In experiments on MgS (Fm-3m), the static permittivity is 11 (rock salt). Within PBEsol, rock-salt magnesium sulfide is found to have a low-frequency dielectric constant of 14.6.

As measured, Hf0.5Zr0.5O2 (alloy) has a static permittivity of 61 (10 nm film, 1 kHz, zero bias, oxygen-deficient (0.1 s ozone dose), mixed orthorhombic/tetragonal, small-signal capacitance). tetragonal HZO in I-4m2, no. 119 was studied in r2SCAN+D3(BJ)-ATM, where its low-frequency dielectric constant equals 13.7.

In experiments on HfO2 (phase not stated) at ambient pressure, the static permittivity is 25 (298 K). tetragonal hafnium oxide (P = 2 GPa) was studied in LDA, where its low-frequency dielectric constant equals 48.1.

As measured, unstrained CaS (Fm-3m) has a static permittivity of 9.3. rock-salt CaS in Fm-3m (+2.4% biaxial strain in the (111) plane) was studied in AM05, where its low-frequency dielectric constant equals 12.9.

Experiment gives unstrained SiO2 (amorphous, vitreous silica) a static permittivity of 3.8 (293 K). Within PBEsol, stishovite (silica) in P4_2/mnm, no. 136 (uniaxial strain ε = +2.4% along [110]) is found to have a low-frequency dielectric constant of 12.3.

Within PBE+D3(BJ), rhombohedral CdSnS2 in R3m, no. 160 (uniaxial strain ε = -1.5% along [1-100]) (remark: doubtful) is found to have a low-frequency dielectric constant of 13.4.

As measured, unstrained BaTiO3 (perovskite, P4mm) has a static permittivity of 1700 (ceramic). Within PBEsol, tetragonal BaTiO3 in P4mm (on the lattice of PbTiO3) (remark: doubtful) is found to have a low-frequency dielectric constant of 60.9.

cubic GaAl3N4 in P-43m, no. 215 was studied in LDA, where its low-frequency dielectric constant equals 8.6.

3R-silver aluminate was studied in PBE, where its low-frequency dielectric constant equals 10.7.

Within PBE, rhombohedral ScInGa2O6 in R3, no. 146 (biaxially strained by +2.4% in the (0001) plane, cell otherwise fixed) is found to have a low-frequency dielectric constant of 21.4.

Within LDA, cubic Li2NaAs in Fm-3m, no. 225 is found to have a low-frequency dielectric constant of 15.1.

trigonal InGaAlP3 in P3m1, no. 156 was studied in PBEsol (remark: doubtful), where its low-frequency dielectric constant equals 12.5.

orthorhombic TiSiC2 in Ima2, no. 46 was studied in PBEsol (remark: doubtful), where its low-frequency dielectric constant equals 19.8.

Within PBEsol, rorisite (CaFCl) (P = 5 GPa) is found to have a low-frequency dielectric constant of 8.5.

Within r2SCAN, LiGaMo2O8 in P-1 (-2.4% biaxial strain in the (010) plane) is found to have a low-frequency dielectric constant of 10.0.

Within PBE, InGa4AlN6 in Cm is found to have a low-frequency dielectric constant of 11.1.

monoclinic tin tetrachloride in P2/c, no. 13 was studied in PBE+D3(BJ), where its low-frequency dielectric constant equals 7.7.

rhombohedral cadmium chloride in R-3m, no. 166 (uniaxial strain ε = +1% along [11-20]) was studied in PBE+D3(BJ), where its low-frequency dielectric constant equals 7.0.

In the lab, unstrained BN (cubic) shows a static permittivity of 7.1 (polycrystal, 298 K, hot-pressed compact of crystallites, infrared reflectivity oscillator analysis). w-boron nitride in P6_3mc, no. 186 (+1.5% axial strain along [0001] at fixed cross-section) was studied in PBEsol, where its low-frequency dielectric constant equals 6.9.

Within PBEsol, defect chalcopyrite CdAl2Se4 in I-4 (+2.4% biaxial strain in the (001) plane) is found to have a low-frequency dielectric constant of 9.4.

trigonal GaAlN2 in P3m1, no. 156 (biaxial ε_∥ = -0.8%, (11-20) plane) was studied in PBE, where its low-frequency dielectric constant equals 9.6.

Experiment gives unstrained MgTe (β, wurtzite, P63mc) a static permittivity of 6.1. Within PBE, wurtzite magnesium telluride in P6_3mc, no. 186 (biaxial ε_∥ = +1%, (0001) plane) is found to have a low-frequency dielectric constant of 8.1.

trigonal silver aluminum sulfide in P3m1, no. 156 (uniaxial strain ε = -1% along [1-100]) was studied in PBEsol, where its low-frequency dielectric constant equals 20.0.

Within PBE, cubic potassium hexafluoronickelate(IV) in Fm-3m, no. 225 is found to have a low-frequency dielectric constant of 5.8.

Within PBEsol, ScF3 in P-3m1 is found to have a low-frequency dielectric constant of 19.5.

Within PBEsol, orthorhombic YScInN3 in Imm2, no. 44 is found to have a low-frequency dielectric constant of 52.9.

Experimentally, unstrained HfS2 (P-3m1) has a static permittivity of 23.1 (in the basal plane, infrared reflectivity). CdI2-type hafnium disulfide (+2% axial strain along [1-100] at fixed cross-section) was studied in PBE+D3(BJ), where its low-frequency dielectric constant equals 30.3.

hexagonal ScTlS2 in P6_3/mmc, no. 194 (biaxial ε_∥ = +2%, (10-10) plane) was studied in r2SCAN, where its low-frequency dielectric constant equals 36.4.

Within PBEsol, cristobalite-type boron phosphate in I-4, no. 82 (biaxial ε_∥ = -0.8%, (001) plane) is found to have a low-frequency dielectric constant of 4.9.

Within PBE, trigonal Zn2SSe in P3m1, no. 156 (biaxial ε_∥ = +0.5%, (0001) plane) is found to have a low-frequency dielectric constant of 10.0.

Within PBE, tetragonal NaLuO2 in I4_1/amd, no. 141 (remark: doubtful) is found to have a low-frequency dielectric constant of 21.2.

orthorhombic SnSiO4 in Cmmm, no. 65 (biaxial ε_∥ = +1%, (001) plane) was studied in PBEsol, where its low-frequency dielectric constant equals 13.1.